{"compound": "ScTaPt4Ga2", "space_group": "#187", "system": "at a pressure of 9 GPa", "method": "PBEsol", "V/N [Å³/atom]": 16}
{"compound": "Cd7BeS6Se2", "space_group": "#156", "system": "under biaxial strain of +2% in the (11-20) plane", "method": "HSE06", "V/N [Å³/atom]": 25}